First-principles data

Within a constant relaxation time in r²SCAN, Cl6 Cu1 K2 Rh1 (R-3, rhombohedral) (temperature: 600, doping: 20) is found to have a Seebeck coefficient at 600 K and an electron concentration of 10²⁰ cm⁻³ in the constant relaxation time approximation of -245 uV/K and a S (p-type, 10²⁰ cm⁻³, 600 K, constant τ) of 359 uV/K.